DFT results

Task: estimate the MACE-MPA-0 (machine-learned potential) result for trigonal Al3PAsSb in P3m1, no. 156.
Answer: energy of formation -0.37 eV per atom

Q: What does r2SCAN+rVV10 give for TiSn2Si3O12 in P2?
A: The energy of formation is -2.55 eV per atom.